First-principles data

We ran r2SCAN+rVV10 on one Zr atom on free-standing monolayer 1H-MoS2 with one S vacancy in the upper face (where it lands from above) (remark: this method missed its lab check) and found that its out-of-plane position relative to the sheet centre plane is 2.03 Å.
We ran r2SCAN+rVV10 on tBuNH2 adsorbed on Si(100)-(2×1), with one Cl on each dimer atom (coverage 0.85 per nm², intact) (remark: at best metastable, as a reacted form is lower in r2SCAN+rVV10) and found that its deformation energy of the substrate is 0.00 eV, its adsorbate contribution to the deformation energy is 0.00 eV, its interaction energy (E_int) of the distorted fragments, adsorbate and surface is -0.30 eV and its change in nonlocal dispersion energy on adsorption is -0.19 eV.
When Mn-doped 2H-WSe2 monolayer (free-standing) with Mn replacing W and a neighbouring adsorbed H atom is calculated with rev-vdW-DF2 (remark: the same atoms are lower as another defect; not checked against measurements), the E_bind for neutral defects (energy cost of separating the pair) is 1.03 eV.
We ran DFT (r2SCAN) on an O atom (neighbours Ga at 1.87 Å (which has 4 O), In at 2.09 Å (5 O), In at 2.10 Å (4 O); 2.35 Å from the defect) at an O vacancy (charge 0; the missing O was bonded to 3 In; nearest metals In at 1.7 Å, In at 2.1 Å, In at 2.1 Å, In at 3.1 Å and In at 3.6 Å) in amorphous In-Ga-Zn oxide (In:Ga:Zn = 10:1:1) (remark: not checked against measurements; a learned potential made the glass; with the core hole its sign may differ) and found that its O 1s BE shift (initial state only) vs. mean O BE of the defect-free film is 0.22 eV and its change in the atom's initial-state O 1s binding energy on introducing the defect is 0.38 eV.
We ran r2SCAN+rVV10 on a free-standing (111) film of 8 cation layers cut from cubic (fluorite, Fm-3m) CeO2 (bare) (remark: not checked against measurements) and found that its surface formation energy (mean of both faces) is 1.05 J/m^2, its energy relative to the bulk cubic (fluorite, Fm-3m) phase is 210.0 meV per cation and its magnitude of the vacuum-level step across the film is 0.00 eV.
When the H_i–H_i complex in baddeleyite (ZrO2) (charge +1, spin 1/2, about C1 symmetry, nucleus: Zr with 7 O at 2.05 to 2.29 Å, 3.32 Å from the atom with the most spin) is calculated with hybrid DFT (HSE06) (remark: hardly checked against measurements for such a metal; this charge is never the stable one; the orbital term is left out, and may be large; the isotropic part lacks core polarization), the ⁹¹Zr anisotropic hyperfine coupling constant b (A∥ = a + 2b) is -1.38 MHz.
We ran DFT (r2SCAN) on C at a vacancy trap on the Al sublattice of AlTi (P4/mmm, No. 123) (C with 4 Ti and 1 Al neighbors) (remark: not checked against measurements; run without spin, though r2SCAN would give the crystal moments) and found that its interstitial C–vacancy binding energy without zero-point correction (positive = attractive) is 0.20 eV and its E_bind(C_i–vacancy) incl. ZPE (attraction positive) is 0.21 eV.
When interstitial F in wurtzite BeO (P63mc) (charge -1) is calculated with hybrid DFT (HSE06), the minimum principal value of the onsite force-constant tensor Φ_ii of the fluorine atom is 21.5 eV/Å², the F self-force constant in the principal direction of intermediate stiffness is 28.8 eV/Å² and the on-site spring constant k_max of fluorine in the direction of greatest stiffness is 28.8 eV/Å².
We ran DFT-PBEsol on LaLuO3 with the perovskite structure (biaxially strained (001) film, ε = +2%, space group P21/m, pseudo-cubic frame with a ≤ b) (remark: the same calculation in PBEsol on the r2SCAN+rVV10 structure missed its lab check) and found that its ion-clamped dielectric constant in the a direction is 4.71, its ion-clamped dielectric constant along b is 4.48 and its ε_∞ along c is 4.67.
When a free-standing (001) slab of polar orthorhombic (Pca21) HfO2 with 6 cation layers (polar axis: c, cell area: 26 Å², HF uptake: 1 per face per cell, face labels: as-cut polarization) is calculated with r2SCAN+rVV10 (remark: not checked against measurements; the film left that phase as it relaxed, and what it became depends on the search), the surface excess energy per unit area relative to the parent crystal and gaseous HF at 0 K, averaged over both sides is 0.480 J/m^2 and the relative energy ΔE taking the bulk m-phase (P21/c) and isolated HF at 0 K as zero is 175.7 meV per cation.
We ran TASK on a carbon dangling bond back-bonded to three silicon atoms near the interface of SiO2 with the (11-20) face of 4H-SiC (d = 0.9 Å into 4H-SiC from interface 2) (remark: one site in one model; the same calculation in HSE06 failed its lab check) and found that its defect level (0/-1) above E_V of 4H-SiC is 1.56 eV.
We ran scalar-relativistic LDA on the aluminum–chromium neutral-atom pair in isolation (ΔE = E_pair − ΣE_atom, lowest electronic state identified) (remark: not checked against measurements) and found that its potential energy of interaction with the atoms 1 Å apart is 61.99 eV, its potential energy of interaction with the atoms 1.1 Å apart is 38.35 eV, its potential energy of interaction with the atoms 1.2 Å apart is 24.16 eV, its potential energy of interaction with the atoms 1.3 Å apart is 15.46 eV, its potential energy of interaction with the atoms 1.4 Å apart is 9.967 eV and its potential energy of interaction with the atoms 1.5 Å apart is 6.409 eV.
When the gas-phase dissociative ionization e⁻ + Si(NH2)(NMe2) → Si(NMe2)⁺ + NH2 + 2 e⁻ is calculated with PBE0-D3(BJ)//ωB97X-D3(BJ) (remark: not checked against measurements), the thermochemical threshold at 0 K is 10.60 eV.
We ran ωB97M(2)//PBE0-D3(BJ) on the gas-phase reaction Sr(OEt)2 → Sr(OH)(OEt) + C2H4 (remark: not checked against measurements) and found that its reaction enthalpy at 298 K is 56.4 kJ/mol.
When the reaction Si-C + HF → Si-F + H-C of one molecule with one Si-C bond in hydrogenated amorphous silicon carbide (SiC:H) with 42% H (modelled as Si40C44H60) (lowest found in a search over such bonds) is calculated with r2SCAN on r2SCAN+rVV10 geometries (remark: barely checked against measurements; the glass is a bond-switching model; probably about 0.2 eV too low, to judge by coupled cluster on molecules), the reaction barrier measured from the free molecule and the empty glass is 0.66 eV.
When the initial uptake of bis(ethylcyclopentadienyl)ruthenium after the inhibitor butylamine (100 Pa; a full layer wherever it stays) on pristine Ru(0001) against a methylated amorphous SiO2 model of SiOCH bearing 2.8 Si-CH3 and 1.4 OH groups per nm² (precursor supplied at 10 Pa) is calculated with transition-state theory on r2SCAN+rVV10 (no better than guessing on published processes) (remark: this method missed its lab check on sticking probabilities; first steps on ideal surfaces, not a film's selectivity; one patch of a glass that a learned potential made; the limits are for a further step that takes 1 s or no time; the slab may have a lower form; this approach missed its lab check on selectivity; uptake on Ru(0001) is rough; uptake on SiOCH may be too high), the lower bound on the orders of magnitude by which uptake is faster on Ru(0001) than on SiOCH at 150 °C is 14.5 and the orders of magnitude by which uptake on Ru(0001) is faster than on SiOCH at 150 °C, upper limit is 18.4.